Calculated properties

1. YTi2Al4 (I4/mmm, tetragonal), (101) surface plane, terminated by 2 Al over Ti: DFT (r2SCAN) Δz of surface Al (positive away from the slab center) -0.10 Å
2. Sc4In2O9 (P-3c1, trigonal), Va_O, crystallographic site 6f, (x, y, z) = (0.31, 0, 0.25): DD-RSH-CAM (remark: further charges may be stable) ε(2+/+) − Ev 3.89 eV, Ec − ε(2+/+) 2.62 eV, ε(+/0) − Ev 4.26 eV, Ec − ε(+/0) 2.25 eV, ε(0/2-) − Ev 6.07 eV, Ec − ε(0/2-) 0.44 eV